Within rVV10, SnGeSeTe [R3m] is found to have a lowest optical phonon at the zone centre (negative if imaginary) of 57.82 cm⁻¹.

Within PET-OMat-S (machine-learned potential), Sc$_7$YN$_8$ [P2/m] is found to have a lowest optical phonon at the zone centre (negative if imaginary) of 133.2 cm⁻¹.

Within PBEsol, wurtzite MgO [P6$_3$mc] is found to have a lowest optical phonon at the zone centre (negative if imaginary) of 190.3 cm⁻¹, a mean electronic relative permittivity of 3.058, a long-wavelength refractive index (mean over directions) of 1.749 and a birefringence (extraordinary less ordinary index) of 0.031. Experimentally, MgO (Fm-3m) has a refractive index of 1.74 (at 589 nm). Experimentally, MgO (NaCl type, Fm-3m) has an electronic permittivity of 3.

Within SevenNet-l3i5 (machine-learned potential), hexagonal WSi$_2$ (+0.8% isotropic strain within the (0001) plane) is found to have a lowest optical phonon at the zone centre (negative if imaginary) of 87.05 cm⁻¹.

Within PBEsol, L10 NiCo [P4/mmm] (pressurized to 5 GPa) is found to have a lowest optical phonon at the zone centre (negative if imaginary) of 212.3 cm⁻¹.

Within PET-OMAD-S (machine-learned potential), GaAlNAs [P3m1] (on the lattice of GaAlNP) is found to have a lowest optical phonon at the zone centre (negative if imaginary) of 83.26 cm⁻¹.

Within MACE-MPA-0 (machine-learned potential), SnCu$_3$CdSiO$_8$ [R3m] is found to have a lowest optical phonon at the zone centre (negative if imaginary) of 68.31 cm⁻¹.

ordered Ge$_{0.125}$Si$_{0.875}$ [Cm] was studied in Tersoff (force field), where its lowest optical phonon at the zone centre (negative if imaginary) equals 143.0 cm⁻¹.

Within LDA, AlInPAs [R3m] (-0.5% isotropic strain within the (0001) plane) is found to have a lowest optical phonon at the zone centre (negative if imaginary) of 67.87 cm⁻¹.

Within PBEsol, Mg$_3$CTe [Pm$\bar{3}$m] (+1.6% equibiaxial strain in (001), other strain components zero) is found to have a lowest optical phonon at the zone centre (negative if imaginary) of 106.8 cm⁻¹.

TiTaC2 [P4/mmm] (+1% uniaxial strain along [100]) was studied in r²SCAN, where its lowest optical phonon at the zone centre (negative if imaginary) equals 236.3 cm⁻¹.

Mo$_2$TaTi [Imm2] was studied in SevenNet-0 (machine-learned potential), where its lowest optical phonon at the zone centre (negative if imaginary) equals 99.98 cm⁻¹.